DFT results

- Zn5In2S8 (space group I-4m2), -1.6% uniaxial strain along [110]: GGA-PBEsol volume 21.0 Å³ per atom
- SrLaRu2Ge2 (space group P4mm), +2.25% shear strain between [100] and [001]: optB88-vdW density of states within about 0.2 eV of the Fermi level 0.735 states/eV per atom
- CrHgO₂ (space group No. 166), ++−− spin pattern: HSE magnetic moment 0.00 μB per atom
- C₂₂H₁₅Br₂O₆P (space group No. 1): rVV10 volume 11.4 Å³ per atom
- Cd₂Hg₂ZnSe₅ (space group No. 119): HSE lattice constant a 4.280 Å, lattice constant c 30.54 Å, density 6.448 g/cm³, mean distance to the nearest neighbour 2.614 Å, shortest distance from Zn to its first shell of neighbours 2.509 Å, longest distance from Zn to its first shell of neighbours 2.509 Å
- V₃Ru₂ (space group No. 123), +2% (110) biaxial strain, out-of-plane dimension fixed: MVS density of states within about 0.2 eV of the Fermi level 1.207 states/eV per atom
- Fe₃Co₄Pt₃ (space group No. 156): HSE density of states within about 0.2 eV of the Fermi level 0.345 states/eV per atom, spin polarisation near the Fermi level -24.30 %, largest spin moment on one atom 3.225 μB
- fcc Ni: EAM (force field) shear modulus (Hill average) 85.49 GPa, Young's modulus (Hill average) 221.3 GPa, elastic constant C11 244.4 GPa, elastic constant C12 147.2 GPa, elastic constant C44 124.7 GPa, Poisson's ratio (Hill average) 0.295; vs measured: shear modulus = 76 GPa (typical value), Young's modulus = 207 GPa (fcc, average), C11 = 250 GPa (298 K), C12 = 152 GPa (single crystal, 293 K, adiabatic), C44 = 118 GPa (fcc, single crystal), Poisson's ratio = 0.304 (A1 (fcc))